DFT results

Formula; Symmetry; System; Functional; Remark; ΔHf [eV atom⁻¹]
tetragonal HfPt₇; I4/mmm; -; vdW-DF3-opt2; doubtful: it includes the strain energy of another functional's geometry; -0.57
La2Ir6Zn; P-3m1; -; HSE06 hybrid DFT; doubtful: it includes the strain energy of another functional's geometry; -0.38
Sb6S3Se2Te4; Cm; -; r2SCAN+D3(BJ); -; -0.21
Sc5Al3Ir4Co2Ni2; Pm; -; SevenNet-0 (machine-learned potential); -; -0.83
rhombohedral V₂AlN; R3̄m; -; HSE06 hybrid DFT; doubtful: it includes the strain energy of another functional's geometry; -0.78
monoclinic Ba₂GeNAs; P2₁/m; -; PET-MAD-S 1.6 (machine-learned potential); -; -0.90
Bi2In2Sb2Te9; C2/m; sheet, 1 layer; r2SCAN+D3(BJ); -; -0.20
Ru2RhCo2Al5; Pm; -; HSE06 hybrid DFT; doubtful: it includes the strain energy of another functional's geometry; -0.84
tetragonal Y₄Al₂O; I4/mmm; -; HSE06 hybrid DFT; doubtful: it includes the strain energy of another functional's geometry; -1.12
cubic CsRb₂ScF₆; Fm3̄m; -; MS0; -; -3.30
Al2Ga2Se4TeS; P1; -; GGA-PBEsol; -; -0.64
orthorhombic WMo₂Ge₆; Fmmm; -; GGA-PBEsol; -; -0.17
tetragonal BaCoAuP; P4/nmm; -; GGA-PBEsol; -; -0.74
Zr2SeTe3; P-3m1; sheet, 1 layer; r2SCAN+SOC; doubtful: it includes the strain energy of another functional's geometry; -1.16
AgBi2S3F; P21/m; -; GGA-PBEsol; -; -0.68
tetragonal Ti₂Ge; I4/mmm; -; TM; doubtful: it includes the strain energy of another functional's geometry; -0.68